Simulation summary

| Formula | Symmetry | Case | Functional | ΔEf [eV atom⁻¹] |
|---|---|---|---|---|
| Hf2TiO6 | P21/c, no. 14 | no spin | HSE06 | -3.46 |
| Cs2Na2TeSe | P4mm | - | r2SCAN | -1.27 |
| Ba13Ir2Zn4 | Immm, no. 71 | - | r2SCAN | -0.11 |
| LiSn2Te3 | R-3m, no. 166 | no spin | r2SCAN | -0.45 |
| FeTeI | I212121, no. 24 | - | r2SCAN+rVV10 | -0.07 |
| CsNa2FeAs2 | C2/m, no. 12 | - | r2SCAN | -0.37 |
| CrTi2Te4 | C2/m, no. 12 | - | r2SCAN | -0.74 |
| Fe3NiSi4 | R3, no. 146 | no spin | r2SCAN | -0.29 |
| ThMo3C4 | Pm-3n, no. 223 | no spin | PBE | 0.57 |
| Y2ZnPbBi | R-3m, no. 166 | - | r2SCAN | -0.78 |
| LiMn2AsS | P4/nmm, no. 129 | - | r2SCAN | -0.83 |
| Cu4ScO8 | I-4, no. 82 | - | r2SCAN | -1.04 |